Simulation summary

formula  space group  case  method  remark  result
MoW2Ta  #123  Nb substitutional on Ta (NbTa), 1 in 8  optB88-vdW  -  electronic DOS in a window of about ±0.4 eV centered on the Fermi energy 0.451 states/eV per atom
Ni12CoFe3  #38  -  GGA-PBEsol  -  electronic DOS in a window of about ±0.4 eV centered on the Fermi energy 0.985 states/eV per atom; electron spin polarization in an energy window around EF -60.76 %; largest on-site spin moment 2.826 Bohr magnetons; alloy formation enthalpy from the I4/mmm parent compounds CoNi3 and FeNi3 1.853 meV atom⁻¹
BaSrCaFeO6  F-43m  Sc substituting for Ca, 1 in 4  MS-B86bl  -  electronic DOS in a window of about ±0.4 eV centered on the Fermi energy 0.321 states/eV per atom; electron spin polarization in an energy window around EF -77.29 %; cell spin magnetic moment 15 Bohr magnetons; largest on-site spin moment 2.296 Bohr magnetons
Au5Pt4  #139  -  GGA-PBEsol  -  electronic DOS in a window of about ±0.4 eV centered on the Fermi energy 0.795 states/eV per atom
Fe12B5Si  #71  neutral missing Fe atom (VFe) (3-fold site), 36-atom cell  r²SCAN  -  electronic DOS in a window of about ±0.4 eV centered on the Fermi energy 0.562 states/eV per atom; electron spin polarization in an energy window around EF -34.70 %; cell spin magnetic moment 52.14 Bohr magnetons; largest on-site spin moment 2.720 Bohr magnetons
CV2  #164  -  GGA-PBEsol  -  electronic DOS in a window of about ±0.4 eV centered on the Fermi energy 0.629 states/eV per atom
Y5Ge6  #65  -  r2SCAN+D3(BJ)-ATM  -  electronic DOS in a window of about ±0.4 eV centered on the Fermi energy 0.414 states/eV per atom
Ba6Al3GaGe2Si2  P1  -  r²SCAN  -  electronic DOS in a window of about ±0.4 eV centered on the Fermi energy 0.406 states/eV per atom; alloy formation enthalpy from the C2/c parent compounds Ba3Al2GeSi and Ba3Ga2GeSi -1.218 meV atom⁻¹
CuIr2O6  #136  F substitutional on O (FO) (site 1 of 2), 1 in 24  vdW-DF3-opt1  -  electronic DOS in a window of about ±0.4 eV centered on the Fermi energy 0.680 states/eV per atom
Sc2SbSe  #62  -  DFT-LDA  -  electronic DOS in a window of about ±0.4 eV centered on the Fermi energy 0.516 states/eV per atom
Y2Ni12P7  P-6  Cl substituting for P (3-fold site), 1 in 14  r²SCAN  -  electronic DOS in a window of about ±0.4 eV centered on the Fermi energy 0.562 states/eV per atom
InPd3Mg4  #123  -  HSE12  -  electronic DOS in a window of about ±0.4 eV centered on the Fermi energy 0.281 states/eV per atom
Ti3CrN4  Pmmm  neutral H interstitial, 32-atom cell  r²SCAN  -  electronic DOS in a window of about ±0.4 eV centered on the Fermi energy 0.383 states/eV per atom; electron spin polarization in an energy window around EF 5.37 %; largest on-site spin moment 2.560 Bohr magnetons
ZnNi4Y2Ge3  #21  Cu substitutional on Ni (CuNi) (site 2 of 3), 1 in 12  r²SCAN  -  electronic DOS in a window of about ±0.4 eV centered on the Fermi energy 0.596 states/eV per atom
Zn2Cu7Sc3  #12  neutral missing Sc atom (VSc) (16-fold site), 36-atom cell  HISS  -  electronic DOS in a window of about ±0.4 eV centered on the Fermi energy 0.470 states/eV per atom
MnCrV4  #123  neutral Mn antisite on the vanadium site (Mn_{V}) (next to 1 Cr, 4 Mn and 9 V), 24-atom cell  DFT-LDA  -  electronic DOS in a window of about ±0.4 eV centered on the Fermi energy 0.844 states/eV per atom
W3V2N5  #8  -  r²SCAN  -  electronic DOS in a window of about ±0.4 eV centered on the Fermi energy 0.508 states/eV per atom
YC  #12  neutral H interstitial defect (H_{i}), 24-atom cell  GGA-PBEsol  -  electronic DOS in a window of about ±0.4 eV centered on the Fermi energy 0.473 states/eV per atom
Fe13Ge3  #221  Mg substitutional on Fe (MgFe) (site 2 of 4), 1 in 26  GGA-PBEsol  -  electronic DOS in a window of about ±0.4 eV centered on the Fermi energy 0.912 states/eV per atom; electron spin polarization in an energy window around EF -8.51 %; cell spin magnetic moment 47.12 Bohr magnetons; largest on-site spin moment 2.503 Bohr magnetons
VHf6As2  #157  Ta substitutional on Hf (Ta_{Hf}) (12-fold site), 1 in 18  HSEsol  -  electronic DOS in a window of about ±0.4 eV centered on the Fermi energy 0.523 states/eV per atom
BiAg14Au  #38  neutral missing Ag atom (VAg) (site 2 of 7), 32-atom cell  HSE  -  electronic DOS in a window of about ±0.4 eV centered on the Fermi energy 0.260 states/eV per atom
Ga2Nb3Ta3N2  #8  -  r2SCAN-L  -  electronic DOS in a window of about ±0.4 eV centered on the Fermi energy 0.440 states/eV per atom; alloy formation enthalpy from the Cmcm parent compounds Ta3GaN and Nb3GaN -6.606 meV atom⁻¹
Al6Ni4CoIr  #42  -  mTASK  doubtful: the run may have ended in a false, metastable or unconverged electronic or spin state  electronic DOS in a window of about ±0.4 eV centered on the Fermi energy 0.423 states/eV per atom
rock-salt InP  -  S substitutional on P (SP), 1 in 16  r²SCAN  -  electronic DOS in a window of about ±0.4 eV centered on the Fermi energy 0.409 states/eV per atom
ordered CoIn0.25Al0.75  #47  -  AM05  -  electronic DOS in a window of about ±0.4 eV centered on the Fermi energy 0.601 states/eV per atom
ZnAu3Y4  #123  neutral missing Au atom (VAu) (8-fold site), 32-atom cell  GGA-PBEsol  doubtful  electronic DOS in a window of about ±0.4 eV centered on the Fermi energy 0.723 states/eV per atom
URuAl  P-62m  neutral Al interstitial, 27-atom cell  DFT-LDA  -  electronic DOS in a window of about ±0.4 eV centered on the Fermi energy 1.659 states/eV per atom; electron spin polarization in an energy window around EF 20.86 %; cell spin magnetic moment 7.047 Bohr magnetons; largest on-site spin moment 1.278 Bohr magnetons
Ir2Nb  #2  -  DFT-LDA  -  electronic DOS in a window of about ±0.4 eV centered on the Fermi energy 0.733 states/eV per atom
La2ZnN2  I4/mmm  O substituting for N, 1 in 10  DFT-LDA  doubtful: the cells may differ in a second way, such as a distortion that only some of them made, so their differences needn't come from the stated change  electronic DOS in a window of about ±0.4 eV centered on the Fermi energy 0.273 states/eV per atom
Ca3Sr2Ba  #123  Y substitutional on Sr (YSr), 1 in 8  r²SCAN  -  electronic DOS in a window of about ±0.4 eV centered on the Fermi energy 1.433 states/eV per atom
ordered Zr0.5Ti1.5Mn  #123  -  BEEF-vdW  -  electronic DOS in a window of about ±0.4 eV centered on the Fermi energy 1.272 states/eV per atom
CuNi4La  #187  -  GGA-PBEsol  -  electronic DOS in a window of about ±0.4 eV centered on the Fermi energy 0.993 states/eV per atom; electron spin polarization in an energy window around EF -14.31 %; largest on-site spin moment 0.157 Bohr magnetons